| Crystal | Space group | Functional | Result |
|---|---|---|---|
| Ag2CdSnSe3Te | Amm2 | PET-OMat-S (machine-learned potential) | vt (polycrystal) 1.438 km/s; Debye temperature ΘD from the average sound velocity 154.4 K |
| Pb2SnZnTe4 | Pm | r2SCANh | threshold energy for strong absorption (10 per micrometer) 2.336 eV; power reflection coefficient at 589 nm 35.23 %; n at 589 nm 3.908; optical constant k at λ = 589 nm 0.222; n at 193 nm 1.182; optical constant k at λ = 193 nm 1.914 |
| Hg3ZnSTe3 | R3m | Stillinger-Weber (force field) | bulk elastic modulus 50 GPa |
| tetragonal ordered Sc0.6Al0.4N | I-4m2 | PET-MAD-S 1.6 (machine-learned potential) | formation energy from the elements -1.72 eV atom⁻¹ |